First-principles data

Task: estimate the binary-encounter-Bethe (BEB) theory on Hartree-Fock orbitals with an ωB97M-V threshold result for gaseous Zn(SMe) (name: (methanethiolato)zinc) (remark: not checked against measurements).
Answer: total electron-impact ionization cross section at 50 eV 9.87 Å², total electron-impact ionization cross section at 70 eV 10.0 Å², total electron-impact ionization cross section at 100 eV 9.54 Å², total electron-impact ionization cross section at 200 eV 7.52 Å², total electron-impact ionization cross section at 500 eV 4.57 Å² and total electron-impact ionization cross section at 1000 eV 2.85 Å²